Calculated properties

Crystal & Space group & System & Functional & Remark & Result \\
\hline
monoclinic niobium(IV) chloride & No. 12 & - & HSE06+D3(BJ)-ATM & - & calculated bandgap energy 2.04 eV \\
monoclinic SnSiS$_2$Te$_2$ & No. 6 & sheet, 2-layer stack & DFT-LDA & doubtful & work function φ 5.43 eV \\